Simulation summary

amorphous SiO2 surface at a coverage of 4.1 Si-CH3 groups per nm², C atom (in a molecule with no bond to the surface; bonded to 3 F and C; one of 2 alike) of intact adsorbed hexafluoroacetylacetone (enol), coverage 0.69 per nm²; r2SCAN ΔSCF on r2SCAN+rVV10 geometries (remark: not checked against measurements; one small patch, and a learned potential made the glass; at best metastable, as a reacted form is lower); C 1s core-level shift (CLS) referenced to C in gas-phase hfacH bound to 3 F and C with bond lengths to heavy atoms of 1.32, 1.34, 1.35 and 1.54 Å: -1.17 eV; initial-state part of the C 1s shift (relative to C bonded to 3 F and C in gaseous Hhfac, 1.32, 1.34, 1.35 and 1.54 Å from its heavy neighbours): -0.39 eV; final-state (screening) part of the C 1s shift (relative to C bonded to 3 F and C in gaseous Hhfac, 1.32, 1.34, 1.35 and 1.54 Å from its heavy neighbours): -0.78 eV